At the r2SCAN+rVV10 level, a neutral missing nickel atom (v_Ni) (site 2 of 3) in PtNiSi₂ (Pm) (24-atom host supercell, chemical potentials taken from the elemental phases) (remark: doubtful: it includes the strain energy of another functional's geometry) shows a formation energy of 1.83 eV.
According to PET-OMat-S (machine-learned potential), a neutral silver-on-titanium antisite (Ag_Ti) in Ti₆AgAu (Fm3̄m) (32-atom host supercell, chemical potentials taken from the elemental phases) has a formation energy of 0.38 eV.
According to GGA-PBEsol, a neutral missing lead atom (v_Pb) in Hf₂Zr₃Pb (P6̄m2) (24-atom host supercell, chemical potentials taken from the elemental phases) has a formation energy of 1.70 eV.
According to PBE+D3(BJ), a neutral lattice vacancy (v_Se) in trigonal selenium (P3₂21) (27-atom host supercell, chemical potentials taken from the elemental phases) has a formation energy of 1.41 eV.